A neutral vanadium-on-Ga antisite defect in L21 VRu2Ga (32-atom cell) was studied in SOGGA, where its DOS within ~0.4 eV of EF equals 0.449 states/eV per atom.
TlHgInBr5Cl [P1] was studied in LAK (remark: doubtful: it includes the strain energy of another functional's geometry), where its mixing energy relative to TlHgInCl6 and TlHgInBr6 in the P312 structure equals -4.886 meV/atom.